First-principles data

Calculations on a Ga dangling bond (backed by three N) with added Cl near the interface of SiO2 on the polar faces of Al0.25Ga0.75N (0.5 Å into the Al0.25Ga0.75N from interface 1, the metal face, (0001), of Al0.25Ga0.75N against SiO2) with HISS (remark: one site in one model; the site was built around H, so may be tight; a lower structure may be missing; the passivant also bonds to other atoms; not checked against measurements) yield a binding energy of Cl relative to a free Cl atom (positive if bound), charge state 0 before and after binding of 4.58 eV, an energy released on binding a free Cl atom when EF lies at the top of the Al0.25Ga0.75N valence band of 0.96 eV, a binding energy relative to an isolated Cl atom with the Fermi level at midgap of Al0.25Ga0.75N (positive = bound) of 3.26 eV and a binding energy with respect to free atomic chlorine for a Fermi level at the Al0.25Ga0.75N conduction-band edge (positive means favourable) of 4.24 eV.

With r2SCAN, we obtain for an O vacancy with added Cl near the Al2O3/As-terminated In0.5Ga0.5As(001) interface (depth 1.0 Å into a-Al2O3 above interface 1, the upper In0.5Ga0.5As(001) face with As termination) (remark: one site in one model; includes a wider rearrangement of the stack; not checked against measurements) a binding energy of Cl relative to a free Cl atom (positive if bound), charge state 0 before and after binding of 1.87 eV, an energy released on binding a free Cl atom when EF lies at the top of the In0.5Ga0.5As valence band of 2.49 eV, a binding energy relative to an isolated Cl atom with the Fermi level at midgap of In0.5Ga0.5As (positive = bound) of 2.40 eV and a binding energy with respect to free atomic chlorine for a Fermi level at the In0.5Ga0.5As conduction-band edge (positive means favourable) of 2.30 eV.

Calculations on a V_N–Cl complex near the SiO2/polar GaN interface (1.3 Å deep in GaN, interface 1, Ga-face (0001) GaN/SiO2) with r2SCAN (remark: one site in one model; the defect moves or rebonds away from this site; includes a wider rearrangement of the stack; a lower state of another sort isn't counted; its rebonding leaves an atom further out short of a bond; not checked against measurements) yield an energy released on binding a free Cl atom when EF lies at the top of the GaN valence band of 1.23 eV and a binding energy relative to an isolated Cl atom with the Fermi level at midgap of GaN (positive = bound) of 2.41 eV.

With r2SCAN, we obtain for a Ge dangling bond (backed by two Si and one Ge) with added Cl near the interface of SiO2 on relaxed Si0.5Ge0.5(001) (1.4 Å into the Si0.5Ge0.5 from interface 1) (remark: one site in one model; the site was built around H, so may be tight; a lower structure may be missing; not checked against measurements) a binding energy of Cl relative to a free Cl atom (positive if bound), charge state 0 before and after binding of 2.96 eV, an energy released on binding a free Cl atom when EF lies at the top of the Si0.5Ge0.5 valence band of 2.96 eV, a binding energy relative to an isolated Cl atom with the Fermi level at midgap of Si0.5Ge0.5 (positive = bound) of 2.96 eV and a binding energy with respect to free atomic chlorine for a Fermi level at the Si0.5Ge0.5 conduction-band edge (positive means favourable) of 2.74 eV.

With r2SCAN, we obtain for V_O + Cl near the interface of o-HfO2(100) on amorphous SiO2 (in o-HfO2, 0.7 Å away from interface 1) (remark: one site in one model; a lower state of another sort isn't counted; not checked against measurements) a binding energy (positive if bound) relative to a free Cl atom (Fermi level at the VBM of orthorhombic HfO2) of -0.10 eV and a binding energy (positive if bound) relative to a free Cl atom (Fermi level at mid-gap of orthorhombic HfO2) of 2.35 eV.